Computed values

We ran PBEsol on monoclinic RbNaH2O2 (space group Pm) and found that its mean interatomic distance between rubidium and its 15 nearest neighbouring atoms is 3.076 Å.